harmonic transition-state theory on RPBE//rev-vdW-DF2 predicts that CHOH(a) → HCO(a) + H(a) on the Ru(10-11) facet has a log10 of the forward rate coefficient in s⁻¹ at 200 °C of 7.1, a log10 of the forward rate coefficient in s⁻¹ at 300 °C of 8.2, a log10 of the forward rate coefficient in s⁻¹ at 400 °C of 9.0 and a log10(k_rev/s⁻¹) at 300 °C, per site at unit coverages of -0.3. harmonic transition-state theory on rev-vdW-DF2 predicts that the reaction CCHCHCCCHO* → CCHCHCCCO* + H* on Mo(111) (remark: this method missed its lab check on barriers) has a log10 of the forward rate coefficient in s⁻¹ at 200 °C of 8.0, a log10 of the forward rate coefficient in s⁻¹ at 300 °C of 8.9, a log10 of the forward rate coefficient in s⁻¹ at 400 °C of 9.5 and a log10(k_rev/s⁻¹) at 300 °C, per site at unit coverages of 5.1.